Simulation summary

At the DFT (r2SCAN) level, a Fe_In center in bixbyite In2O3 (In sublattice position coordinated by 6 O atoms, mean separation 2.19 Å, total spin magnetization 4 μB (charge state +1), 5 μB (charge state 0)) (remark: from an extrapolated curve; such barriers missed their lab check, and real ones can be far lower) shows a non-radiative electron-capture barrier by Marcus theory, starting from charge state +1 of 0.00 eV.
According to transition-state theory on rev-vdW-DF2//r2SCAN+rVV10, the reaction O-[C3H9Si]* + Hf(NMe2)4 → O-Hf(NMe2)3* + [C3H9Si]NMe2 (Hf(NMe2)4 = tetrakis(dimethylamido)hafnium) at a full inhibitor layer of (dimethylamino)trimethylsilane (bound by SiMe3(NMe2) + H* → SiC3H9* + C2H7N; 2.5 per nm²) on a-HfO2 (6.7 OH/nm²) (1.19 nm² slab cell, gas phase at 10 Pa) (remark: not checked against measurements; an unconfirmed saddle; one patch of a glass that a learned potential made; other bonds change too; with estimated vibrations) has a lg(k/s⁻¹) for the reaction starting from the adsorbed state, 250 °C of -8.2.
According to rev-vdW-DF2, cyclo[C(CHCH)CHCHCHCHCH]* → cyclo[C(CHC)CHCHCHCHCH]* + H* on Ru(0001) (remark: not checked against measurements) has a ΔE_rxn (species adsorbed separately) of -0.26 eV.
According to DFT-PBEsol, Ga-doped wurtzite Al0.67Sc0.33N with Ga on 16.7% of cation sites ((0001) film, +3% biaxial strain, Al24Sc16Ga8N48 SQS cell, homogeneous polarization switching via the h-BN-like structure) (remark: not checked against measurements) has a polarisation switching barrier of 77.5 meV per formula unit and an energy of the switched state relative to the initial state, with the dopant sites unchanged of 2.9 meV per formula unit.